Simulation summary

* Li2BaMg2Si2 (space group R-3m), Ga substituting for Li, 1 in 14: r²SCAN substitutional energy 0.2 eV
* Zr₃AlN₂ (space group P6₃/mmc), C incorporated on the N sublattice, substitution level 1/12: r²SCAN substitutional energy 1.7 eV
* Na₃B₂₀ (space group P2/m), C incorporated on the B sublattice (site 2 of 6), substitution level 1/40: SG4 (remark: doubtful: it includes the strain energy of another functional's geometry) substitutional energy -0.8 eV
* AgNCO (space group P2₁/m), Ru incorporated on the Ag sublattice, substitution level 1/8: HSE06 (remark: doubtful: it includes the strain energy of another functional's geometry) substitutional energy 2.1 eV
* KYIn₂Cl₆ (space group R3), Cd incorporated on the In sublattice (site 2 of 2), substitution level 1/6: r²SCAN substitutional energy 1.1 eV
* Mn₃FeAl₄ (space group P4/mmm), Ru incorporated on the Fe sublattice, substitution level 1/4: SevenNet-0 (machine-learned potential) substitutional energy -0.5 eV
* La₂Zn₃Ge (space group Pmm2), Cd incorporated on the Zn sublattice (next to 2 Ge and 1 Zn), substitution level 1/12: HSE06 substitutional energy 0.3 eV
* dicalcium cuprate (Ca₂CuO₃) (space group Immm), Al incorporated on the Cu sublattice, substitution level 1/5: HSE06 (remark: doubtful: it includes the strain energy of another functional's geometry) substitutional energy -4.0 eV
* lutetium tantalate (LuTaO₄) (space group P2/c), Se incorporated on the O sublattice (4-fold site), substitution level 1/16: r2SCAN+D3(BJ)-ATM substitutional energy 5.7 eV
* W₂VReS₈ (space group Pmm2), As incorporated on the S sublattice (site 4 of 4), substitution level 1/16: HSE06+D3(BJ) (remark: doubtful: it includes the strain energy of another functional's geometry) substitutional energy 2.1 eV
* alpha-Sn (space group Fd-3m), Ti substituting for Sn, 1 in 32: BEEF-vdW substitutional energy 1.7 eV
* AgInSe2 (space group R-3m), Pt substituting for In, 1 in 7: HSE06 substitutional energy 0.6 eV
* TaWS₄ (space group R3m), Bi incorporated on the S sublattice (site 4 of 4), substitution level 1/16: r2SCAN+SOC (remark: doubtful: it includes the strain energy of another functional's geometry) substitutional energy 2.3 eV
* Gd3Cu3Sb4 (space group I-43d), Si substituting for Sb, 1 in 16: r²SCAN substitutional energy 1.2 eV
* Ca2PtGe3 (space group P6/mmm), Na substituting for Ca (next to 8 Ge and 4 Pt), 1 in 8: PET-OMAD-S (machine-learned potential) substitutional energy 1.7 eV
* SrMg₄Y₃ (space group P4/mmm), Li incorporated on the Mg sublattice, substitution level 1/16: PBEsol substitutional energy 0.4 eV
* BeH₂O₂ (space group P2₁2₁2₁), Au incorporated on the Be sublattice, substitution level 1/8: PBEsol substitutional energy 8.3 eV
* Mn3AuN (space group Pm-3m), As substituting for N, 1 in 8: r2SCAN+rVV10 (remark: not the ground state) substitutional energy 5.0 eV
* Hf₂Ge (space group I4/mcm), Ir incorporated on the Hf sublattice, substitution level 1/16: LDA (remark: doubtful: it includes the strain energy of another functional's geometry) substitutional energy 1.1 eV
* In₂AlP₃ (space group Pm), Si incorporated on the Al sublattice (site 2 of 2), substitution level 1/4: HSE06 (remark: doubtful: it includes the strain energy of another functional's geometry) substitutional energy 2.3 eV
* Ta2MoAlN2 (space group P21/m), W substituting for Ta (site 1 of 2), 1 in 8: r²SCAN substitutional energy 2.1 eV
* BaAg2SnS2Se2 (space group C2), I substituting for Se, 1 in 8: r²SCAN substitutional energy 1.1 eV
* Ge₂N₂O (space group Cm), Cd incorporated on the Ge sublattice, substitution level 1/12: HSE06 substitutional energy 5.9 eV
* hexagonal β-CuCNS, Se incorporated on the N sublattice, substitution level 1/8: MACE-MPA-0 (machine-learned potential) substitutional energy 2.0 eV